Computed values

amorphous 3:1:1 indium-gallium-zinc oxide, H atom (of a hydroxyl; nearest O at 0.978 and 2.08 Å; its O has In at 2.12 Å (which has 6 O), In at 2.25 Å (5 O), In at 2.61 Å (6 O); H at 1.77 Å) at an O vacancy holding two H (charge +2; as one H on metal and a hydroxyl; the missing O was bonded to 1 In and 2 Ga; nearest metals Ga at 1.9 Å, Ga at 2.2 Å, In at 2.8 Å, In at 3.4 Å and In at 3.5 Å)
functional: LAK on r²SCAN geometries
remark: such values missed their lab check, which had only other elements; a learned potential made the glass
quadrupole coupling C_Q of ²H: 0.258 MHz
field-gradient asymmetry η: 0.02